formula & space group & functional & remark & alloy formation enthalpy from the P4/mmm parent compounds BaCaGe$_{2}$O$_{6}$ and BaPbGe$_{2}$O$_{6}$ [meV per atom] \\
\hline
Ba$_{2}$CaPbGe$_{4}$O$_{12}$ & I4/mmm & revPBE & doubtful: it includes the strain energy of another functional's geometry & 2.804 \\